First-principles data

Within RPBE//rev-vdW-DF2, CH2NH adsorbed on Al-terminated Ni2Al3(10-11) (remark: the same calculation in rev-vdW-DF2 missed its lab check on binding energies) is found to have a G_ads (harmonic), 10 Pa, 200 °C of -0.68 eV, a G_ads (harmonic), 10 Pa, 300 °C of -0.41 eV and a G_ads (harmonic), 10 Pa, 400 °C of -0.14 eV.
Within rev-vdW-DF2, an ordered monolayer of the thiol C7H8S (R-SH → RS* + ½ H2, R = benzyl) on adsorbate-free Cu(100) surface (5.26 molecules per nm², 2 per cell) (remark: this kind of calculation missed its lab check; without the metal adatoms that real thiolates bind; such changes were mostly too negative) is found to have a change in work function after coating (Δφ) of -1.19 eV.
The point defect Bi_{Te} in monoclinic As₂Te₃ (on the 4i site with 3 As neighbours at a mean 2.80 Å, in the growth that favours it most, with chemical potentials relative to the elements of -0.66 eV for Bi and -0.01 eV for Te) was studied in r2SCAN+rVV10 with HSE06 band edges (remark: not checked against measurements), where its ΔE_f(q = +3) with the Fermi energy at the VBM equals 1.22 eV and its ΔE_f(q = -1) with the Fermi energy at the VBM equals 1.36 eV.
A Ga atom (bonded to 6 O; 3.08 Å from the defect) at interstitial H (charge -1; as a hydroxyl; nearest metals Ga at 2.5 Å, In at 2.5 Å, In at 2.7 Å, In at 2.7 Å and In at 2.8 Å) in amorphous indium gallium oxide with an atomic In:Ga ratio of 1:1 was studied in LAK on r2SCAN geometries (remark: such values missed their lab check; a learned potential made the glass; it may ionize in a larger cell; metals trap two of the electrons, and in HSE06 such forms are almost never as stable as charge +1; includes a lasting rearrangement of the glass), where its ⁷¹Ga QCC (C_Q) equals -12.7 MHz.
Within ωB97M-V//ωB97X-D3(BJ), the gas-phase dissociative ionization e⁻ + ScCl2(NHtBu) → ScCl2⁺ + NHtBu + 2 e⁻ (remark: not checked against measurements) is found to have a minimum energy thermochemically required for the reaction at 0 K of 11.30 eV.
The reaction O(surface) + H2S(g) → S(surface) + H2O(g) on initially bare α-MoO3(010), after replacing 3.1 O per nm² by S (1.29 nm² cell) was studied in HSE06//r2SCAN+rVV10 (remark: not checked against measurements; the slab may be too thin), where its mean energy of reaction for building up this coverage from zero equals -0.06 eV and its average ΔE of reaction over the coverage range from 1.5 per nm² to the present coverage equals -0.06 eV.
Within G0W0@ωB97X-D3(BJ)//ωB97X-D3(BJ), gaseous SbMe2 (name: dimethylantimony) (remark: not checked against measurements) is found to have an IE of occupied level 7, numbered from the top with degenerate levels merged of 15.9 eV, an IE of occupied level 8, numbered from the top with degenerate levels merged of 16.4 eV, an IE of occupied level 9, numbered from the top with degenerate levels merged of 22.1 eV and an IE of occupied level 10, numbered from the top with degenerate levels merged of 22.7 eV.
Within r2SCAN+rVV10, a W atom (bonded to 6 C) of intact adsorbed W(CO)6 on amorphous Al₂O₃ with 7.2 F atoms/nm² (coverage 0.90 per nm²) (remark: one small patch, and a learned potential made the glass; the surface is metastable, as it has a lower form) is found to have a shortest W–C bond length of 1.99 Å, a longest W-C bond distance of 2.08 Å and a vertical offset Δz from the highest non-H atom of the pre-adsorption surface of 2.0 Å.
Within RPBE on rescaled r2SCAN geometries, cleavage on the (11-22) plane of Ru [P63/mmc] (cut between atomic planes 1.14 Å apart) (remark: not checked against measurements) is found to have a Griffith work of fracture after relaxation in a 1×1 in-plane cell (both fracture surfaces together) of 5.83 J m⁻², an unrelaxed cleavage energy (total for both faces) of 6.10 J m⁻² and an ideal cleavage strength (rigid separation, estimated at the opening where the r2SCAN stress peaks) of 38.9 GPa.
A Si atom (bonded to 1 H at 1.49 Å and 3 Si at 2.31 to 2.53 Å; 3.9 Å from the defect's centre; 0.9 Å into the Si from the interface) at a regular Si-Si bond with added H (charge -1; 0.3 Å into the amorphous SiO2 from the interface) in a stack of Si(001) with an overlayer of SiO₂ was studied in PBEsol ΔSCF on HSE06 geometries (remark: atoms' shifts narrowly missed their lab check; one small model of the interface; the passivant doesn't stay bonded at the defect; the frozen core made Si's shifts 12% too large in test molecules), where its Si 2p binding energy minus its mean over interior atoms of the silicon without the defect equals -0.96 eV, its Si 2p initial-state shift with respect to the average binding energy in the interior of the silicon without the defect equals -1.08 eV and its total minus initial-state Si 2p binding energy shift, both relative to the interior average of the defect-free Si equals 0.12 eV.
Within LAK on r2SCAN geometries, an O atom (bonded to 3 Ga at 1.84 to 1.99 Å) (the higher in coupling of 2 such) in amorphous gallium zinc oxide with an atomic Ga:Zn ratio of 5:1 (defect-free, quenched sample 5) (remark: such values missed their lab check; a learned potential made the glass; the sign means little, as η is near 1) is found to have a ¹⁷O C_Q of 3.94 MHz.
Within LAK on r2SCAN geometries, a Ga atom (neighbours O at 1.80, 1.90 and 1.98 Å; nearest metal In at 2.99 Å; 1.69 Å from the defect) with the most spin in its sphere at an O vacancy with one H 3.4 Å away (charge 0; as H on metal; the missing O was bonded to 3 In and 1 Zn; the metals nearest to the vacant site are Ga at 1.7 Å, In at 1.8 Å, In at 2.3 Å, Zn at 2.9 Å and In at 3.6 Å) in a-InGaZnO (In:Ga:Zn = 2:1:1) (remark: not checked against measurements; a learned potential made the glass; the isotropic part lacks core polarization; this form is never the stable one in HSE06) is found to have a Ga-69 isotropic HFCC of 2490 MHz, a ⁶⁹Ga hyperfine tensor principal component with the smallest absolute value of 2415 MHz, a principal value of A(⁶⁹Ga) with the second-largest magnitude of 2419 MHz and a ⁶⁹Ga hyperfine tensor eigenvalue of greatest magnitude of 2635 MHz.
The band of the N-C stretch of CH2 bonded to C and N (mixed with the C-C stretch of CH3 bonded to C; the lower in wavenumber of 2 such; one mode per cell) at the reacting site after the step Si-H* + Hf(NEtMe)4 → Si-Hf(NEtMe)3* + HNEtMe on H/Si₀.₅Ge₀.₅(100)-(2×1) with two H per dimer (one on each atom) (1.2 nm² cell) was studied in r2SCAN+rVV10 (remark: not checked against measurements; one random arrangement of the alloy; the product may have lower forms), where its out-of-plane IR intensity per cell equals 0.7 km/mol.
N on O's site next to interstitial H in cubic Y2O3 [Ia-3] (charge -1, spin 1/2, about C1 symmetry, nucleus: Y with 5 O at 2.24 to 2.39 Å, 1 N at 2.43 Å and 1 H at 2.53 Å, with the most spin) was studied in DD-PBE0 on HSE06 geometries (remark: hardly checked against measurements for such a metal; this charge is never the stable one; the orbital term is left out, and may be large; the isotropic part lacks core polarization), where its isotropic hyperfine constant a of yttrium-89 equals -30.3 MHz and its axial component b of the ⁸⁹Y hyperfine tensor (where A∥ = a + 2b) equals -3.74 MHz.
Within ωB97M-V//r2SCAN+rVV10, the ligand transfer Cl* + Zn(C2H5)2 → C2H5* + ZnCl(C2H5), which hands C2H5 to a top La atom (originally bonded to 8 Cl) on LaCl₃ surface with (10-10) orientation (1.96 nm² cell) (remark: not checked against measurements) is found to have an adsorption energy of the reactant in the initial state, negative when bound of -0.98 eV, a net reaction energy including product desorption, relative to the separated reactants of 1.02 eV, an energy of the adsorbed product state with respect to the separated reactants of -0.02 eV and an E_des of the gaseous product of 1.04 eV.
Within RPBE//rev-vdW-DF2, IrCp(CO)2 adsorbed on Ir(211) precovered with 1.6 (Cp) per nm² (1.82 nm² cell) (remark: the same calculation in rev-vdW-DF2 missed its lab check on clean surfaces) is found to have an adsorption energy E_ads (negative = bound) of -2.12 eV.
Within HSE06 ΔSCF on r2SCAN+rVV10 geometries, an O atom (in HO3Ru; bonded to H and Ru, and to Ge of the surface) of reacted RuO4 (split into GeHO3Ru (with GeH from the slab, on Ge) and O (on Ge)) on Ge(100)-(2×1), with one H on each dimer atom (coverage 0.78 per nm²) (remark: not checked against measurements; other products may be lower; less sure, as electrons probably drifted into a level that the hole pulls down) is found to have an O 1s XPS chemical shift referenced to the O atom bonded to Ru in the free RuO₄ molecule of -3.44 eV.
Within RPBE on rescaled r2SCAN geometries, a free-standing (10-11) slab, 0.45 nm thick, of Ti [P6₃/mmc, no. 194] (4 atomic layers, both faces Ti-terminated and cut 0.37 Å above the next layer, 300 K, current along [1-210]) (remark: not checked against measurements; very sensitive to the Fermi level) is found to have a ballistic conductance per unit width at E − E_F = -0.2 eV of 1.74 G₀/nm, a ballistic conductance per unit width at E − E_F = -0.1 eV of 1.03 G₀/nm, a ballistic conductance per unit width at E − E_F = +0.1 eV of 1.37 G₀/nm and a ballistic conductance per unit width at E − E_F = +0.2 eV of 3.28 G₀/nm.
An O atom (bonded to N of the surface) of reacted O3 (split into HO2 (with H from the slab, on Hf) and H2NO (with NH2 from the slab, with no bond to the surface)) on aminated monoclinic HfO₂(001) (bridging NH₂: 3.8 nm⁻², bridging OH: 3.8 nm⁻²) (coverage 0.95 per nm²) was studied in HSE06 ΔSCF on r2SCAN+rVV10 geometries (remark: not checked against measurements; the surface is metastable, as it has a lower form; other products may be lower; less sure, as electrons probably drifted into a level that the hole pulls down), where its O 1s core-electron binding energy shift (ΔCEBE) relative to O bound to O in an isolated O₃ molecule equals -4.36 eV.
a SiCl₄ adsorbate on Si-terminated NbSi₂(10-12) bearing 16.3 F atoms nm⁻² (1.53 nm² cell) was studied in rev-vdW-DF2 (remark: this method missed its lab check on clean surfaces; the surface itself rearranges; the layer rearranges into a lower form than its reference; the layer has a lower arrangement that the search missed; may include a further rebuilding of the surface), where its adsorption energy E_ads (negative = bound) equals -0.31 eV and its ΔΔE_ads vs. clean surface (positive = weaker binding) equals 0.09 eV.
C substituting for O, with F added, near the a-Al₂O₃/a-InGaZnO₄ interface (1.2 Å into the amorphous InGaZnO4 from interface 1) was studied in HSE06 (remark: one site in one model; shallow levels aren't counted; includes a wider rearrangement of the stack; its depth differs with its charge), where its q for E_VBM ≤ E_F ≤ E_CBM in a-InGaZnO₄ equals 5 e.
A Zn atom (bonded to 4 O; 2.66 Å from the defect) at interstitial H (charge -1; as a hydroxyl; nearest metals Zn at 2.5 Å, Zn at 2.6 Å, Zn at 2.7 Å, In at 2.9 Å and Zn at 3.2 Å) in amorphous indium zinc oxide with an atomic In:Zn ratio of 1:1 was studied in r2SCAN (remark: not checked against measurements; a learned potential made the glass; it may ionize in a larger cell; metals trap two of the electrons, and in HSE06 such forms are almost never as stable as charge +1; without the cell's charged background, about 0.2 eV higher per unit of positive charge; with the core hole its sign may differ), where its initial-state chemical shift of the Zn 1s binding energy from its mean in the defect-free film equals 0.04 eV and its initial-state Zn 1s core-level shift (CLS) from the same atom's binding energy in the pristine structure equals 0.06 eV.
interstitial H near the interface of amorphous Al2O3 on SnO(001) (0.4 Å into the amorphous Al2O3 from interface 1, bonded to 1 O at charge +1, bonded to 1 Sn at charge -1) was studied in HSE06+D3(BJ) (remark: one site in one model; one charge is only metastable; its depth differs with its charge; this method missed its lab check; includes rebonding), where its mass-weighted displacement ΔQ between charge states +1 and -1 equals 15.0 amu^½ Å.
An In atom (bonded to 5 O at 2.06 to 2.20 Å) in a-InGaZnO (In:Ga:Zn = 4:1:1) (defect-free, quenched sample 7) was studied in r2SCAN with semicore states (remark: such values missed their lab check, which had only other elements; a learned potential made the glass), where its ¹¹⁵In C_Q equals 392 MHz.
Within transition-state theory on r2SCAN+rVV10, Hf/NiAl(110) (single adatom, bare surface) (remark: this method missed its lab check on barriers) is found to have a hopping rate per path in the easiest direction at 25 °C of 110 s⁻¹, a hopping rate per path in the easiest direction at 100 °C of 14000 s⁻¹, a hopping rate per path in the easiest direction at 250 °C of 3.8e+06 s⁻¹ and a hopping rate per path in the easiest direction at 400 °C of 8.5e+07 s⁻¹.
a free-standing (100) film of 8 cation layers cut from rock salt (Fm-3m) ZnO (2×2 cell, with 2 HF taken up on each face per 36 Å² cell) was studied in LDA on r2SCAN+rVV10 geometries (remark: not checked against measurements), where its surface energy per unit area (mean of both faces, relative to the crystal and free HF at 0 K) equals -0.41 J m⁻², its energy above the bulk hexagonal wurtzite phase (P63mc) plus free HF at 0 K equals 158.5 meV per cation, its relative energy of the parent bulk structure with respect to wurtzite (P63mc) equals 216.6 meV per cation and its binding energy per adsorbed HF relative to the pristine film (negative for favorable binding) equals -1.561 eV.
Within ωB97M-V/SMD//B3LYP-D4, Int2 of Y-O bond breaking in YF₂(H₂O)-OY(OH)₂(H₂O) by H₂O₂ in aqueous solution (cluster model of Y₂O₃, O-O bond of the reagent kept) (3 further explicit waters, etchant at 1 mol/L, a path on which the metal first binds the new group; at this point: with the bond whole and a new group other than water on the metal) is found to have a Wiberg bond order between the central Y and the leaving O of 0.49, an IAO net charge q(Y) of the central atom of 1.50 e and an IAO partial charge of the leaving oxygen atom of -0.83 e.
Within PBE0-D3(BJ)/SMD//B3LYP-D4 with 12 explicit outer waters, the half-cell reaction [GeF(OH)₅]²⁻(aq) + 2 H⁺(aq) + 2 e⁻ ⇌ [GeOF(OH)]²⁻(aq) + 3 H₂O in water (remark: the method's mean absolute error on like measurements is 0.19 V) is found to have an E°_red (vs. SHE) of -0.25 V.
Cr on Ga's site in CuAu-I ordered InGaAs2 [P-4m2] (an ordered alloy, in its lowest form at each charge) was studied in r2SCAN (remark: not checked against measurements), where its minimum principal component of the elastic dipole tensor for q = 0 (positive = expansive) equals -2.5 eV, its middle principal value of the elastic dipole tensor P_ij at q = 0 (positive = expands the crystal) equals -2.1 eV and its largest principal value of the elastic dipole tensor in charge state 0 (positive for lattice expansion) equals 4.0 eV.
Within transition-state theory on RPBE with PBEsol's prefactor, an isolated Fe adatom at the A-type step (square microfacet) of Hf(0001) (remark: the same calculation in r2SCAN+rVV10 missed its lab check on barriers; the program warned about an electronic state; functionals disagree on its spin; the slab's magnetism may be an artefact; the prefactor is assumed, and may be tenfold off) is found to have a hopping rate per path for step descent at 25 °C of 210000 s⁻¹, a hopping rate per path for step descent at 100 °C of 6.9e+06 s⁻¹, a hopping rate per path for step descent at 250 °C of 3.7e+08 s⁻¹ and a hopping rate per path for step descent at 400 °C of 3.4e+09 s⁻¹.
Within rev-vdW-DF2, gaseous Cr(C6H6FN)(CO)3 (C6H6FN has SMILES Nc1ccc(F)cc1) (from the crystal with space group Pnma, 4 formula units per primitive cell) is found to have a permanent dipole moment of 6.47 D and an average chromium–carbon bond length of 2.094 Å.
Within r2SCAN+rVV10, a C atom (bonded to 3 H and C; one of 3 alike) of intact adsorbed tBuOH on bare Mo(110) slab (coverage 0.89 per nm²) is found to have a shortest C–H bond length of 1.09 Å, a longest C-H bond distance of 1.10 Å, a d(C–C) of 1.51 Å and a vertical offset Δz from the highest non-H atom of the pre-adsorption surface of 3.0 Å.